First-principles data

compound	space group	case	theory	remark	vertical emission energy if radiative (electron capture at charge +3) [eV]	vertical photoionization energy (electron release from charge +2) [eV]
monoclinic HfO2	P21/c, monoclinic	interstitial ruthenium atom (Ru_i), spin state with total moment 1 μB for defect charge +3 and 2 μB for defect charge +2	HISS	a lower electronic state was found; the spin is unsure; such values missed their lab check	1.93	5.83